InGaAl4N6 in P3m1 by HSE06@PBE → theoretical widest gap in the density of states around E$_F$ 2.614 eV, theoretical highest occupied to lowest unoccupied eigenvalue gap 2.614 eV
ordered Ga$_{0.75}$Al$_{0.25}$N in Cm, neutral vacant Ga site (site 2 of 3), cell size N$_{atoms}$ = 32 by HSE06 (remark: doubtful) → theoretical widest gap in the density of states around E$_F$ 1.269 eV; vs experimental value: Ga0.75Al0.25N (alloy): optical gap = 4.2 eV (film, nanostructure, 10 K, approximate absorption edge, waveguide layer in GaN quantum dot heterostructure, photoluminescence excitation)